crystal; symmetry; system; expt.; method; remark; E_f [eV per atom]
NbWS3Se; C2/m; -; -; vdW-DF-C09; doubtful: it includes the strain energy of another functional's geometry; -1.1
Sb2Se2S; -; isolated sheet; -; DFT (PBE); doubtful: it includes the strain energy of another functional's geometry; -0.2
In3Ga3AsPSb4; Cm; -; -; DFT (r2SCAN); doubtful: it includes the strain energy of another functional's geometry; -0.2
InSb3Se4S2; -; sheet; -; DFT (PBEsol); -; -0.3
BiTaS2Se2; Cm; -; -; PBE+D3(BJ); -; -0.5
Zn2SiO4; I-42d; -; Zn2SiO4 (R-3): formation enthalpy = -1636.7 kJ/mol (298 K); DFT (PBE); doubtful: it includes the strain energy of another functional's geometry; -2.0
B1 LiF; -; -; formation enthalpy = -145.7 kcal/mol (298 K); DFT (PBEsol); -; -3.0
GeSb2Te4; R3m; isolated sheet, 1 layer; -; SevenNet-l3i5 (machine-learned potential); doubtful: it includes the strain energy of another functional's geometry; -0.1